First-principles data

Crystal & Symmetry & Method & Result \\
\hline
trigonal Hf3V8W & P3m1 & r2SCAN meta-GGA & average Bader volume of Hf 15.5 Å3; average Bader volume of V 14.6 Å3; average Bader volume of W 23.1 Å3 \\
monoclinic Sn3GeSe4 & Pm & r²SCAN+rVV10 & average Bader volume of Sn 23.9 Å3; average Bader volume of Ge 20.7 Å3; average Bader volume of Se 29.4 Å3 \\
K3GdAs2S8 & C2/c & r²SCAN+rVV10 & average Bader volume of K 21.5 Å3; average Bader volume of Gd 16.7 Å3; average Bader volume of As 13.9 Å3; average Bader volume of S 32.5 Å3 \\
trigonal AcPdTeO6 & P-31c & r2SCAN meta-GGA & average Bader volume of Pd 12.9 Å3; average Bader volume of Ac 22.8 Å3; average Bader volume of Te 8.6 Å3; average Bader volume of O 14.6 Å3 \\
cubic Rb4KCd3F12 & Im-3m & r2SCAN meta-GGA & average Bader volume of Rb 27.0 Å3; average Bader volume of K 16.2 Å3; average Bader volume of Cd 13.4 Å3; average Bader volume of F 16.4 Å3 \\
orthorhombic La3PTe2 & Immm & r²SCAN+rVV10 & average Bader volume of La 24.0 Å3; average Bader volume of P 34.5 Å3; average Bader volume of Te 41.6 Å3 \\
Mg8CuGa2 & C2/m & r2SCAN meta-GGA & average Bader volume of Mg 8.6 Å3; average Bader volume of Cu 50.1 Å3; average Bader volume of Ga 48.9 Å3 \\
K2GeP2 & Ibam & r²SCAN+rVV10 & average Bader volume of K 22.9 Å3; average Bader volume of Ge 15.9 Å3; average Bader volume of P 38.7 Å3 \\